Simulation summary

With r2SCAN, we obtain for Rb_{Cs} in Cl4 Cs2 I2 Pd1 [I4/mmm, #139] (1 of 8 replaced) a ΔE_sub of 0.2 eV. Calculations on a (010)-oriented surface of Mg-Cu compound Mg2Cu [Fddd, #70] (8.9 Å thin film) with PBEsol yield a density of states within about 0.2 eV of the Fermi energy of 0.406 states/eV per atom. Calculations on P_{C} (next to 2 Mo, 1 Ti and 3 Zr) in zirconium titanium molybdenum carbide (Zr2TiMoC4) [P-1, #2] (1 of 16 replaced) with r2SCAN+SOC (remark: doubtful: it includes the strain energy of another functional's geometry) yield a ΔE_sub of 0.4 eV. Calculations on neutral V_{Se} in Mo1 S1 Se1 [Pmma, #51] (24-atom host supercell, chemical potentials taken from the elemental phases) with PET-MAD-S 1.6+D3(BJ) (machine-learned potential) yield a defect formation energy of 2.9 eV. Calculations on ordered In0.2Ga0.8Sb [Imm2, #44] with SevenNet-l3i5 (machine-learned potential) yield an elastic Debye temperature θD of 183.3 K. Calculations on neutral Ti_{Sn} in Zr-Ti-Sn compound Zr2TiSn [P4/mmm, #123] (32 atoms per supercell) with r2SCAN yield a density of states within about 0.4 eV of the Fermi energy of 1.131 states/eV per atom. Calculations on a (11-20)-oriented surface of Sr-Ir-Zn compound Sr2IrZn [R3m, #160] (15.1 Å thin film) with PBEsol yield a computed bandgap of 0.0 eV. With r2SCAN+D3(BJ), we obtain for TeS2 [C2] a computed widest gap in the density of states around EF of 1.350 eV and a computed ε(lowest unoccupied) − ε(highest occupied) of 1.350 eV. With PBEsol, we obtain for a (010)-oriented surface of rubidium tin chloride (RbSnCl3) [Amm2, #38] (11.4 Å thin film) a mean nearest-neighbor separation of 2.760 Å, a slab thickness d between the centres of the outermost atoms of 9.855 Å and a shortest nearest-neighbor distance of 2.526 Å. With PBEsol, we obtain for Pd_{Ru} in ruthenium boride (Ru2B3) [P63/mmc, #194] (6.25% Pd-doped) a density of states within about 0.4 eV of the Fermi energy of 0.235 states/eV per atom. With r2SCAN, we obtain for yttrium gallium nitride (Y4Ga2N) [I4/mmm, #139] a lattice parameter a of 4.640 Å, a c of 15.15 Å, a volumetric mass density of 5.183 g/cc, a mean nearest-neighbor separation of 2.579 Å and a shortest nearest-neighbor distance of 2.320 Å. Calculations on yttrium indium selenide (YInSe3) [R3c, #161] with PBEsol (remark: doubtful) yield an ε∞ (isotropic average) of 10.01 and an orientationally averaged refractive index in the long-wavelength limit of 3.164. With HSE06, we obtain for a (10-10)-oriented surface of Mg-Sc-Ga compound MgScGa [P63/mmc, #194] (16.4 Å thin film) (remark: doubtful: it includes the strain energy of another functional's geometry) a γ_surf of 1.7 J m⁻². Calculations on a (11-20) film of LaAuAs (about 9 Å thick (on the ordered crystal's own axes), with Cu for the outermost Au) with WC yield a density of states within about 0.2 eV of the Fermi energy of 0.838 states/eV per atom. With PBEsol, we obtain for neutral Cu_{Ga} in La-Cu-Ga compound LaCu2Ga3 [P6/mmm, #191] (36-atom host supercell, chemical potentials taken from the elemental phases) a defect formation energy of 0.3 eV. With LDA, we obtain for the (100) surface of CsAuTe2Se [C2/c] (9.7 Å film) a CBM depth below vacuum of 4.1 eV. With PBEsol, we obtain for a (110)-oriented surface of W-Mo compound W4Mo3 [C2/m, #12] (8.6 Å thin film) a γ_surf of 3.7 J m⁻². Calculations on CsRbTlSb [Imm2] with HSE06 yield a computed bandgap of 0.4 eV. Calculations on neutral Pb_{Sn} (next to 3 Se) in Pb1 S1 Se1 Sn1 [Pm, #6] (32 atoms per supercell) with HSE06 yield a computed widest gap in the density of states around EF of 1.091 eV and a computed ε(lowest unoccupied) − ε(highest occupied) of 1.091 eV. Calculations on the (100) surface of HgTl4S2 [P-1] (15.5 Å film) with MS-PBEl yield an ionisation energy of 4.3 eV. With HISS, we obtain for a (110)-oriented surface of hafnium oxide (Hf4O) [Fdd2, #43] (14.9 Å thin film) a WF of 3.5 eV. With PBEsol, we obtain for BaCaAu2In2 [C2/m] a density of states within about 0.4 eV of the Fermi energy of 0.652 states/eV per atom. Calculations on a (11-20)-oriented surface of Ru-Pt-Ni compound Ru2PtNi [R3m, #160] (8.0 Å thin film) with PBEsol yield a WF of 4.8 eV. Calculations on a (110)-oriented surface of La-Ag-Al compound La4AgAl [P4/mmm, #123] (10.9 Å thin film) with r2SCAN+SOC yield a γ_surf of 0.7 J m⁻². Calculations on a (100)-oriented surface of lanthanum zinc gallium germanide (LaZn2GaGe) [Imm2, #44] (8.5 Å thin film) with HSE06 yield a computed bandgap of 0.0 eV. With r2SCAN+rVV10, we obtain for AgInPtO4 [Imma] a computed widest gap in the density of states around EF of 0.849 eV and a computed ε(lowest unoccupied) − ε(highest occupied) of 0.849 eV. Calculations on the (010) surface of InHBr [C2/m] (13.1 Å film) with optB88-vdW yield a computed minimum direct band gap of 2.229 eV. With rVV10, we obtain for neutral Se_{Pt} (site 3 of 3) in Pt3 S1 Se7 V1 [Pm, #6] (24 atoms per supercell) a density of states within about 0.4 eV of the Fermi energy of 0.383 states/eV per atom, a degree of spin polarisation around EF of 37.13 %, a M_tot per cell of 2.711 μ_B and a largest on-site spin moment of 1.366 μ_B. With r2SCAN, we obtain for Y2Cr2CSi2 [C2/m] a density of states within about 0.4 eV of the Fermi energy of 0.456 states/eV per atom. Calculations on barium strontium nickel oxide (BaSrNi2O6) [P-6m2, #187] with PBEsol+U yield an atomic volume of 12 Å^3/atom. Calculations on lithium copper tantalum selenide (LiCu2TaSe4) [P-42m, #111] with HSE06 yield a me* of 0.95 m₀. Calculations on Pb_{Al} in aluminum carbide (Al2C) [P-3m1, #164] (1 of 18 replaced) with LDA yield a density of states within about 0.4 eV of the Fermi energy of 0.146 states/eV per atom.